Relaxed structures from a DFT study of C on O's site next to La on Hf's site in HfO2 (P21/c); at a 3-fold site of O

They can include metastable forms, forms that only their symmetry keeps from distorting, and reference structures, such as a clean host or a free molecule. Many lattices were held, and may come from another functional. Learned potentials proposed many of the starting structures, and made any amorphous part.

A supercell with the defect (1 C, 31 Hf, 1 La and 63 O atoms, charge +3), relaxed in r2SCAN:
96
Lattice="1.7293 0 -10.4475 9.3624 0 5.2101 -5.1136 -10.3633 0.0068" pbc="T T T"
Hf -2.573 -10.322 -8.851
O -0.791 -5.853 -8.632
O 4.255 -1.072 -8.438
O 1.037 -3.826 -7.939
O 1.255 -9.188 -7.813
O 1.583 -6.476 -7.659
O 1.508 -1.327 -7.702
O -1.515 -9.179 -7.455
O 3.379 -4.205 -7.107
Hf 5.005 -5.316 -6.785
Hf -0.02 -5.359 -6.737
Hf 5.136 -0.217 -6.745
Hf 2.255 -7.966 -6.311
Hf 2.184 -2.791 -6.302
Hf 7.305 -2.824 -6.322
O -1.187 -6.897 -6.04
O 3.986 -6.885 -6.016
O 3.77 -1.507 -5.886
O 0.658 -9.073 -5.325
O 5.944 -9.058 -5.253
O 0.624 -3.899 -5.318
O 5.675 -3.892 -5.345
O 1.134 -6.424 -5.11
O 6.288 -6.421 -5.125
O 1.071 -1.254 -5.117
O 6.205 -1.239 -5.149
O -2.121 -8.77 -4.479
O 2.953 -3.475 -4.464
O 3.002 -8.636 -4.438
O 7.962 -3.382 -4.402
Hf -0.434 -7.547 -4.183
Hf 4.638 -2.356 -4.159
Hf 4.684 -7.542 -4.113
Hf -0.464 -2.412 -4.132
Hf 9.701 -2.409 -4.135
Hf -3.375 -10.235 -3.797
Hf 1.808 -10.117 -3.76
Hf 1.765 -4.967 -3.704
Hf 6.836 -4.912 -3.677
O -1.66 -6.079 -3.456
O 8.619 -0.827 -3.458
O 3.484 -6.043 -3.416
O 3.441 -0.901 -3.227
O 0.168 -9.038 -2.735
O 5.318 -9.049 -2.7
O 0.141 -3.893 -2.701
O 5.272 -3.809 -2.702
O 5.897 -1.35 -2.552
O 0.67 -6.529 -2.538
O 5.797 -6.51 -2.523
O 0.732 -1.355 -2.483
O 2.466 -9.478 -1.839
O 7.579 -4.319 -1.754
O 2.538 -4.196 -1.849
Hf 4.532 -0.22 -1.605
Hf -0.942 -5.481 -1.54
Hf 4.225 -5.371 -1.543
Hf 9.269 -0.188 -1.535
O -2.693 -9.603 -1.304
Hf 6.459 -7.975 -1.128
Hf 1.314 -7.94 -1.074
Hf 1.177 -2.91 -1.096
Hf 6.444 -2.834 -1.071
O -2.181 -7.05 -0.985
O 3.037 -6.866 -0.822
O 8.133 -1.71 -0.794
O 2.827 -1.216 -0.568
C 2.242 -0.054 -0.316
O -0.116 -9.224 -0.124
O 4.885 -9.106 -0.146
O -0.319 -3.959 -0.123
O 4.83 -3.927 -0.098
O 0.222 -6.433 0.037
O 5.39 -6.449 0.06
O 0.168 -1.334 0.111
O 5.293 -1.342 0.075
O 2.068 -3.476 0.701
O 2.119 -8.659 0.784
O 7.162 -3.442 0.831
Hf 3.772 -7.532 1.018
La -1.552 -7.747 1.222
Hf 3.789 -2.441 1.175
Hf 0.982 -10.177 1.534
Hf 0.831 -5.002 1.487
Hf 6.014 -4.969 1.487
O 2.554 -6.049 1.781
O 7.794 -0.877 1.825
O 4.6 -9.03 2.462
O 4.429 -3.853 2.505
O 4.821 -6.446 2.619
O 4.941 -1.368 2.709
O 1.819 -9.413 3.4
O 6.702 -4.379 3.43
Hf 8.494 -0.244 3.704
Hf 5.377 -7.769 3.981
O 7.282 -1.731 4.377

A supercell with the defect (1 C, 31 Hf, 1 La and 63 O atoms, charge +3), relaxed in PBEsol:
96
Lattice="1.7293 0 -10.4475 9.3624 0 5.2101 -5.1136 -10.3633 0.0068" pbc="T T T"
Hf -2.57 -10.313 -8.853
O -0.796 -5.866 -8.626
O 4.257 -1.067 -8.444
O 1.039 -3.828 -7.94
O 1.253 -9.184 -7.811
O 1.585 -6.478 -7.663
O 1.51 -1.33 -7.71
O -1.512 -9.18 -7.449
O 3.381 -4.21 -7.107
Hf 5.008 -5.322 -6.783
Hf -0.017 -5.366 -6.738
Hf 5.136 -0.219 -6.746
Hf 2.251 -7.972 -6.31
Hf 2.184 -2.797 -6.305
Hf 7.303 -2.828 -6.32
O -1.191 -6.893 -6.035
O 3.983 -6.89 -6.018
O 3.773 -1.516 -5.893
O 0.657 -9.074 -5.322
O 5.939 -9.06 -5.254
O 0.627 -3.9 -5.319
O 5.678 -3.892 -5.342
O 1.133 -6.423 -5.113
O 6.278 -6.417 -5.127
O 1.073 -1.252 -5.125
O 6.205 -1.238 -5.147
O -2.12 -8.768 -4.481
O 2.954 -3.474 -4.463
O 3.001 -8.634 -4.436
O 7.97 -3.387 -4.404
Hf -0.434 -7.543 -4.182
Hf 4.64 -2.351 -4.159
Hf 4.684 -7.538 -4.112
Hf -0.46 -2.408 -4.134
Hf 9.707 -2.403 -4.137
Hf -3.378 -10.229 -3.801
Hf 1.804 -10.113 -3.759
Hf 1.763 -4.962 -3.704
Hf 6.835 -4.909 -3.675
O -1.665 -6.083 -3.451
O 8.617 -0.827 -3.459
O 3.481 -6.042 -3.416
O 3.442 -0.894 -3.232
O 0.17 -9.036 -2.731
O 5.32 -9.047 -2.701
O 0.14 -3.894 -2.702
O 5.272 -3.809 -2.699
O 5.897 -1.353 -2.553
O 0.668 -6.53 -2.538
O 5.796 -6.51 -2.523
O 0.734 -1.357 -2.491
O 2.466 -9.483 -1.837
O 7.583 -4.318 -1.758
O 2.538 -4.201 -1.848
Hf 4.531 -0.222 -1.606
Hf -0.942 -5.486 -1.541
Hf 4.228 -5.376 -1.542
Hf 9.273 -0.194 -1.538
O -2.7 -9.6 -1.301
Hf 6.459 -7.98 -1.13
Hf 1.314 -7.946 -1.076
Hf 1.176 -2.913 -1.099
Hf 6.443 -2.839 -1.071
O -2.186 -7.046 -0.971
O 3.035 -6.869 -0.823
O 8.133 -1.711 -0.793
O 2.829 -1.217 -0.567
C 2.233 -0.057 -0.312
O -0.118 -9.223 -0.12
O 4.885 -9.106 -0.148
O -0.316 -3.961 -0.123
O 4.832 -3.926 -0.095
O 0.219 -6.436 0.039
O 5.388 -6.447 0.058
O 0.174 -1.332 0.103
O 5.292 -1.34 0.077
O 2.07 -3.474 0.701
O 2.118 -8.658 0.783
O 7.168 -3.444 0.828
Hf 3.774 -7.528 1.018
La -1.523 -7.735 1.216
Hf 3.793 -2.436 1.176
Hf 0.981 -10.174 1.535
Hf 0.833 -4.995 1.486
Hf 6.012 -4.964 1.487
O 2.556 -6.046 1.78
O 7.793 -0.878 1.826
O 4.599 -9.03 2.461
O 4.431 -3.852 2.508
O 4.822 -6.447 2.618
O 4.939 -1.367 2.711
O 1.818 -9.415 3.398
O 6.706 -4.376 3.426
Hf 8.497 -0.247 3.702
Hf 5.373 -7.771 3.988
O 7.283 -1.731 4.379

A supercell with the defect (1 C, 31 Hf, 1 La and 63 O atoms, charge +3), relaxed in RPBE:
96
Lattice="1.7293 0 -10.4475 9.3624 0 5.2101 -5.1136 -10.3633 0.0068" pbc="T T T"
Hf -2.571 -10.313 -8.856
O -0.751 -5.812 -8.677
O 4.249 -1.078 -8.436
O 1.028 -3.817 -7.926
O 1.243 -9.172 -7.818
O 1.59 -6.485 -7.669
O 1.516 -1.327 -7.707
O -1.502 -9.154 -7.481
O 3.371 -4.221 -7.084
Hf 5.011 -5.32 -6.785
Hf -0.012 -5.358 -6.737
Hf 5.135 -0.212 -6.748
Hf 2.25 -7.964 -6.312
Hf 2.182 -2.787 -6.298
Hf 7.305 -2.821 -6.319
O -1.168 -6.914 -6.062
O 4.017 -6.923 -6.048
O 3.76 -1.485 -5.883
O 0.646 -9.075 -5.322
O 5.936 -9.061 -5.25
O 0.615 -3.903 -5.308
O 5.664 -3.898 -5.338
O 6.217 -1.234 -5.159
O 1.151 -6.419 -5.117
O 6.315 -6.421 -5.125
O 1.077 -1.248 -5.124
O -2.121 -8.765 -4.469
O 2.974 -8.591 -4.397
O 2.944 -3.455 -4.445
O 7.932 -3.332 -4.361
Hf -0.429 -7.541 -4.182
Hf 4.644 -2.352 -4.157
Hf 4.691 -7.543 -4.113
Hf -0.461 -2.411 -4.126
Hf 9.705 -2.406 -4.133
Hf -3.373 -10.235 -3.792
Hf 1.805 -10.113 -3.761
Hf 1.765 -4.963 -3.701
Hf 6.838 -4.912 -3.678
O -1.648 -6.058 -3.477
O 8.648 -0.78 -3.499
O 3.509 -6.012 -3.448
O 3.445 -0.903 -3.225
O 0.154 -9.027 -2.73
O 5.31 -9.045 -2.692
O 0.122 -3.896 -2.691
O 5.264 -3.803 -2.695
O 5.914 -1.354 -2.562
O 0.686 -6.525 -2.538
O 5.817 -6.515 -2.532
O 0.749 -1.366 -2.492
O 2.432 -9.518 -1.799
O 2.538 -4.202 -1.834
O 7.554 -4.37 -1.717
Hf 4.538 -0.221 -1.605
Hf -0.947 -5.487 -1.53
Hf 4.232 -5.373 -1.545
Hf 9.269 -0.188 -1.534
O -2.706 -9.616 -1.322
Hf 6.462 -7.978 -1.128
Hf 1.3 -7.94 -1.067
Hf 1.172 -2.914 -1.093
Hf 6.446 -2.839 -1.073
O -2.152 -7.097 -1.007
O 3.049 -6.892 -0.854
O 8.163 -1.756 -0.834
O 2.834 -1.229 -0.57
C 2.241 -0.059 -0.315
O -0.151 -9.219 -0.106
O 4.874 -9.105 -0.14
O -0.335 -3.965 -0.111
O 4.815 -3.927 -0.093
O 0.217 -6.441 0.045
O 5.405 -6.445 0.05
O 0.18 -1.331 0.103
O 5.311 -1.339 0.073
O 2.058 -3.472 0.717
O 2.093 -8.629 0.815
O 7.139 -3.405 0.87
Hf 3.772 -7.535 1.013
La -1.581 -7.751 1.23
Hf 3.79 -2.441 1.173
Hf 0.972 -10.178 1.531
Hf 0.823 -5.006 1.489
Hf 6.012 -4.967 1.487
O 2.569 -6.027 1.756
O 7.823 -0.834 1.785
O 4.578 -9.035 2.465
O 4.421 -3.849 2.514
O 4.835 -6.452 2.606
O 4.952 -1.362 2.703
O 1.791 -9.45 3.441
O 6.675 -4.419 3.471
Hf 8.502 -0.24 3.701
Hf 5.383 -7.775 3.978
O 7.31 -1.77 4.338
